Simulation summary

Crystal & Space group & Case & Method & Result \\
\hline
Hf2ZrTi3N6 & C2/m & +1.6% uniaxial strain along [100] & HSE & near-Fermi-level density of states (DOS, window half-width ≈ 0.4 eV) 0.317 states/eV per atom; ΔE vs. the undeformed cell 3.127 meV/atom; σ (uniaxial, tension positive) 5.939 GPa \\
AuPdNb6 & Pm-3, No. 200 & - & HSE & near-Fermi-level density of states (DOS, window half-width ≈ 0.4 eV) 0.873 states/eV per atom \\